Calculated properties

| Compound | Space group | Case | Functional | Remark | Result |
|---|---|---|---|---|---|
| Cu3Al | Pmmn, no. 59 | V_{Al} defect, axes labelled so that a is shorter than b | r2SCAN meta-GGA | this method missed its lab check on diffusion in compounds; its lowest form is Cu vacancy plus Cu on Al's site | migration barrier counted from the lowest metastable state on its path (along b) 1.08 eV; saddle-point energy relative to the unreconstructed defect (along b) 0.95 eV; migration barrier (along c) 4.40 eV; activation energy of diffusion, formation plus migration (along c, stoichiometric crystal at 300 °C) 5.76 eV; migration barrier counted from the lowest metastable state on its path (along c) 4.24 eV |
| Hf adatom on the Hf/Si-terminated (001) surface of C49 HfSi2 | - | bulk-truncated surface | RPBE | the same calculation in r2SCAN missed its lab check on pure metals' adatoms; its lowest form is Hf on Si's site plus Si adatom; a lower path may exist; uses lower magnetic states in which it wasn't relaxed; this ideal face wouldn't be stable in equilibrium | migration barrier counted from the lowest metastable state on its path (across [100]) 2.78 eV; saddle-point energy relative to the unreconstructed defect (across [100]) 2.89 eV |